| Crystal | Symmetry | System | Functional | Remark | Result |
|---|---|---|---|---|---|
| SnTeS4 | Pmn21 | sheet, 2 layers | rVV10 | doubtful | me* 0.24 m₀ |
| C1 Co1 Cr2(100) | Pnma | 7.7 Å thick layer | MACE-MPA-0 (machine-learned potential) | - | surface energy 3.03 J m⁻² |
| La2CoAg | P21/m | (010) surface, 11.1 Å film | mBEEF | doubtful: it includes the strain energy of another functional's geometry | surface energy 0.71 J m⁻² |
| Ga1 Ni1 V4(100) | Cmmm | 9.8 Å thick layer | GGA-PBEsol | - | surface energy 2.54 J m⁻² |
| Mg3 Se2 Te1 | Cc | - | PET-OMat-S (machine-learned potential) | - | lowest zone-center optical phonon frequency (negative if imaginary) 44.36 cm-1 |
| As1 Cu1 Fr1(010) | C2/m | 4.1 Å thick layer | r2SCAN+D3(BJ)-ATM+SOC | - | electron work function 2.83 eV |
| Mn1 Pd1 S2(11-20) | R-3m | 9.3 Å thick layer | HSE | doubtful: it includes the strain energy of another functional's geometry | surface energy 0.30 J m⁻² |
| PtPd9Zn2 | P4/mmm | neutral Pd vacancy (site 3 of 4), 48-atom cell, from the pure elements | r²SCAN | - | formation enthalpy 1.14 eV |
| Bi1 In1 Mg1(001) | Pnma | 12.8 Å thick layer | GGA-PBEsol | - | density of electronic states g(E) within roughly 0.2 eV on either side of the Fermi level 0.287 states/eV per atom |
| Sr2Pt6BSb | R-3m | C substituting for B, 1 in 4 | GGA-PBEsol | - | ΔE_sub 1.80 eV |
| Ga4 Pd1 Pt3 Y2 | C222 | Al_{Ga} center (site 2 of 3), 1 in every 12 substituted | GGA-PBEsol | - | density of electronic states g(E) within roughly 0.4 eV on either side of the Fermi level 0.537 states/eV per atom |
| Cu3 Mo1 Se4 | P-43m | Cl_{Se} center, 1 in every 16 substituted | BEEF-vdW | doubtful: it includes the strain energy of another functional's geometry | ΔE_sub 0.62 eV |